formula  space group  functional  remark  net spin moment [μB/atom]
Y<sub>4</sub>NiMn<sub>3</sub>O<sub>12</sub> (yttrium nickel manganese oxide)  P-1  r2SCAN+U  -  0.65
Th<sub>2</sub>OCl  P-3m1  r2SCAN+rVV10  the magnetic order is undecided  0.10